crystal  system  theory  remark  mixing energy relative to isostructural SnGeS2Se2 and SnGeS2Te2 sheets [meV per atom]
Sn2Ge2S4TeSe3  2D form  PET-MAD-S 1.6 (machine-learned potential)  -  0.169
SnGeS2TeSe  2D form  rev-vdW-DF2  doubtful: it includes the strain energy of another functional's geometry  19.34